Calculated properties

At the hybrid DFT (HSE06) level, wurtzite GaN with O on 12.5% of the anion sites and compensating vacancies on 4.17% of the cation sites (stress-free, Ga46N42O6 cell) (remark: not checked against measurements) shows an a-axis length of 3.185 angstrom and a cell parameter c of 5.171 angstrom.